Li$_2$SnF$_6$ (lithium hexafluorostannate) (P-31m) was studied in HSE06 hybrid DFT, where its calculated band gap equals 7.88 eV.